{"formula": "monoclinic zirconium dioxide", "case": "La incorporated on the Zr sublattice (LaZr), charge +2, spin 3/2, about C1 symmetry, nucleus: Zr with 7 O at 2.03 to 2.33 Å, 9.43 Å from the atom with the most spin", "xc": "DD-PBE0 on HSE06 geometries", "remark": "a lower, rearranged state exists; the isotropic part lacks core polarization", "axial ⁹¹Zr hyperfine coupling b (A∥ = a + 2b) [MHz]": -1.44}
{"formula": "HZO (HfZrO4)", "sg": "Pc, #7", "case": "La incorporated on the Hf sublattice (LaHf), polar orthorhombic phase, Hf and Zr in alternate (001) planes, charge +2, spin 3/2, about C1 symmetry, nucleus: Zr with 7 O at 2.03 to 2.28 Å, 8.26 Å from the atom with the most spin", "xc": "DD-PBE0 on HSE06 geometries", "remark": "a lower, rearranged state exists; the defect's images may have set the spin's place; the isotropic part lacks core polarization", "axial ⁹¹Zr hyperfine coupling b (A∥ = a + 2b) [MHz]": -1.87}